ordered PbI0.25Br1.75 in #8 by DFT-r2SCAN → ΔHf -1.14 eV/atom
ordered GeHf0.5Zr0.5O3 in #107, at 6 GPa by DFT-PBEsol → average electron effective mass 0.49 m0
Pt3Pd4NiSi8 in Pm, -1.5% uniaxial strain along [100] by MACE-MPA-0 (machine-learned potential) → ΔE vs. the undeformed cell 1.959 meV per atom, uniaxial tensile stress (negative in compression) -2.902 GPa
Ge3ZrO8 in I-42m by DFT-PBEsol → mass density 6.027 g cm⁻³, average nearest-neighbor distance ⟨dNN⟩ 1.834 Å, a 4.704 Å, c-axis length 10.89 Å, mean Ge-site bond distance (CN = 4) 1.829 Å
CdB2ZrO6 in #148 by MACE-MPA-0 (machine-learned potential) → lowest zone-center optical phonon frequency (negative if imaginary) 119.6 cm⁻¹
HfTaTiO6 in #44 by DFT-HSE06 → total magnetic moment per atom 0.11 Bohr magnetons per atom
La2In in #194, ε_biax = +1% in the (0001) plane by DFT-r2SCAN → calculated E_gap 0.00 eV
Si2GeC in #8, +2% [010] uniaxial strain, lateral dimensions fixed by DFT-r2SCAN → electronic density of states near the Fermi level (within about 0.2 eV) 0.117 states/eV per atom
TeF4 in P212121, +4.5% shear strain between [001] and [010] by GLLB-SC → orientationally averaged effective hole mass (harmonic average) 0.759 m0
TaNb2MoCo8 in #160, ε_biax = -1% in the (0001) plane by MACE-MPA-0 (machine-learned potential) → volume per atom 12.5 Å3/atom
ordered Mg0.5Zn0.5Al2O4 in #216 by DFT-PBE (remark: doubtful: it includes the strain energy of another functional's geometry) → ΔHf -2.81 eV/atom
AgAlO2 in P63/mmc, +1.5% biaxial strain in the (0001) plane by PBE+D3(BJ) → ΔE vs. the undeformed cell 5.443 meV per atom, direction-averaged in-plane stress σip (positive for tension) 4.885 GPa
Sr2TiFeO6 in #225, +3% axial strain in the [110] direction by DFT-r2SCAN (remark: doubtful) → electronic density of states near the Fermi level (within about 0.2 eV) 0.142 states/eV per atom, degree of spin polarisation around EF 99.96 %, maximum atom-resolved spin moment 3.410 μ_B, ΔE vs. the undeformed cell -23.09 meV per atom
TaTi2PdSi4 in #47 by PET-OMAD-S (machine-learned potential) → volume per atom 14.5 Å3/atom
LiGaSSe in #156, ε_biax = +1% in the (0001) plane by PBE+D3(BJ) → electronic density of states near the Fermi level (within about 0.2 eV) 0.178 states/eV per atom, ΔE vs. the undeformed cell 0.656 meV per atom, direction-averaged in-plane stress σip (positive for tension) 0.685 GPa
TlCd in Pmma, on the lattice of MgCd by DFT-r2SCAN → electronic density of states near the Fermi level (within about 0.4 eV) 0.328 states/eV per atom